DFT results

compound  case  theory  remark  result
(0001) surface of ruthenium with every fcc hollow occupied by one hydrogen atom  C atom (in a molecule with no bond to the surface; bonded to 3 H and C; one of 2 alike) of intact adsorbed AlMe2(OiPr), at a coverage of 0.99/nm²  RPBE ΔSCF on r2SCAN+rVV10 geometries  its lab check passed, but had no case like this; at best metastable, as a reacted form is lower  binding energy of the C 1s photoemission line (zero at the Fermi level, calibrated using one measured line) 284.03 eV
hydroxylated α-Al2O3(0001), with 15.3 bridging OH per nm²  C atom (in C8H17Cu2N2; bonded to 3 H and C; C-C 1.51 Å) of the adsorbed product of the step O-H* + [Cu(iPr-amd)]2 → O-Cu2(iPr-amd)* + HiPr-amd (iPr-amd = N,N'-diisopropylacetamidinato), coverage 0.73 per nm²  HSE06 ΔSCF on r2SCAN+rVV10 geometries  its lab check passed, but had no case like this; the product may have lower forms  C 1s core ionization energy (relative to the vacuum level of the surface with no adsorbate, calibrated using one experimental peak) 289.95 eV
bare wurtzite ZnO(10-10) surface  C atom (bonded to 3 H and C) of intact adsorbed EtOH, at a coverage of 0.75/nm²  HSE06 ΔSCF on r2SCAN+rVV10 geometries  -  C 1s core ionization energy (relative to the vacuum level of the surface with no adsorbate, calibrated using one experimental peak) 290.31 eV
amorphous Si3N4 surface with 4.3 NH2 and 4.3 NH groups per nm²  C atom (in a molecule with no bond to the surface; bonded to 2 H and 2 C; 1.5 Å above the adsorbate-free surface's top heavy atom) of intact adsorbed Ru(EtCp)2, at a coverage of 0.86/nm²  r2SCAN ΔSCF on r2SCAN+rVV10 geometries  its lab check passed, but had no case like this; one small patch, and a learned potential made the glass; the surface is metastable, as it has a lower form  C 1s core ionization energy (relative to the vacuum level of the surface with no adsorbate, calibrated using one experimental peak) 288.99 eV